- Na₇Lu₈CuS₁₆ in Cm, element: Cu: r²SCAN, harmonic one-dimensional root-mean-square displacement of copper at 298 K from r2SCAN 0.122 angstrom